DFT results

## TaCu(11-20) (R-3m), 8.3 Å film
MACE-MPA-0 (machine-learned potential) results
surface energy: 1.83 J m-2

## ordered W0.5Mo0.5(001) (Pmmm), 4.4 Å film
PBEsol results
surface energy: 3.19 J m-2

## CsBrF6(11-20) (R-3), 11.9 Å film
PBEsol results
surface energy: 0.06 J m-2

## δ-AuSn (P63/mmc), (10-10) surface, 15.3 Å film
PBE results
surface energy: 0.51 J m-2

## SiO2(110) (C2221), 4.3 Å film
rev-vdW-DF2 results
remark: doubtful: it includes the strain energy of another functional's geometry
surface energy: 0.65 J m-2
lab value: SiO2 (phase not stated): mean surface energy = 0.287 J/m² (surface free energy in vacuo)

## Ti2N2O (Cmc21), (010) surface, 6.0 Å film
WC results
remark: doubtful: it includes the strain energy of another functional's geometry
surface energy: 1.46 J m-2

## anatase TiO2 (I41/amd), (100) surface, 5.7 Å film
PBEsol results
remark: doubtful: it includes the strain energy of another functional's geometry
surface energy: 0.79 J m-2
lab value: TiO2 (anatase, I41/amd): mean surface energy = 0.7 J/m²

## BaAl2Te4(100) (I422), 16.9 Å film
PBE+D4 results
remark: doubtful: it includes the strain energy of another functional's geometry
surface energy: 0.33 J m-2